First-principles data

## isolated system of one neutral yttrium atom and one neutral tantalum atom, lowest electronic state found, head-on collision, vs. center-of-mass energy
scalar-relativistic r²SCAN results
remark: not checked against measurements; lacks spin-orbit coupling, which matters here
distance of closest approach at 1 eV: 1.883 Å
distance of closest approach at 3 eV: 1.798 Å
distance of closest approach at 10 eV: 1.632 Å
distance of closest approach at 30 eV: 1.431 Å
distance of closest approach at 100 eV: 1.171 Å

## second intermediate in the aqueous cleavage of the Si-Ge bond of Si(GeH3)F2-GeH3 (a cluster model of SiGe) by F⁻, 3 further explicit waters, etchant at 1 mol/L, associative path; at this point: with the bond broken and a new group on the center
B3LYP-D4/C-PCM results
Si–Ge distance to the leaving group: 4.267 Å

## dried amorphous SiO$_{2}$ with 1.4 × 10¹⁴ free OH/cm² and strained, exposed surface Si, reaction [C4H9S]* + MoCl5 → Cl* + [C4H9S]MoCl4 at a full inhibitor layer of butanethiol (bound by BuSH → C4H9S* + H*; 0.7 per nm²), in-plane cell area 1.45 nm², pressure of the gas 10 Pa
transition-state theory on HSE06-D3(BJ)//r²SCAN+rVV10 results
remark: not checked against measurements; an unconfirmed saddle; one patch of a glass that a learned potential made; the slab has a lower form; with estimated vibrations
Arrhenius activation energy of the surface reaction starting from the adsorbed state at 400 °C: 1.00 eV
log10[k(400 °C)/s⁻¹] for the adsorbed precursor state reacting: 5.7
log10 of the reverse rate constant in s⁻¹ at 400 °C: 5.2
log10 of the reactive sticking probability at 400 °C: -5.5

## InGaZnO$_{4}$ (amorphous, quench rate = 270 K/ps), O atom (bonded to 1 In and 2 Ga; 2.52 Å from the defect) at an O vacancy holding one H (charge -1; as H on metal; the missing O was bonded to 1 In, 1 Ga and 1 Zn; nearest metals Zn at 1.5 Å, Ga at 2.0 Å, In at 2.8 Å, In at 3.2 Å and Ga at 3.3 Å)
r2SCAN meta-GGA results
remark: not checked against measurements; a learned potential made the glass; it may ionize in a larger cell; metals trap two of the electrons, and in HSE06 such forms are almost never as stable as charge +1; without the cell's charged background, about 0.2 eV higher per unit of positive charge; with the core hole its sign may differ
initial-state O 1s core-level shift (CLS) from the mean O binding energy in the defect-free film: 0.07 eV
defect-induced initial-state shift in the O 1s binding energy of the same atom: 0.15 eV